tantalum nitride in P6̄m2, WC structure, under uniaxial compressive stress along [0001] by r2SCAN meta-GGA (remark: past the first instability in r2SCAN) -> min. Ta-N distance at max. stress (neighbors defined at zero strain) 2.14 Å, max. Ta-N interatomic distance at max. stress (zero-strain neighbor list) 2.14 Å